First-principles data

[r2SCAN+rVV10] C20H8S2 (P21/c): electron effective mass = 12.00 m_e
[r²SCAN] AgCuAsO4 (I-4): electron effective mass = 7.40 m_e
[r2SCAN+rVV10] Tl4HgI6 (P4/mnc): electron effective mass = 0.36 m_e
[r2SCAN+rVV10] C13H24OS2 (P21): electron effective mass = 3.20 m_e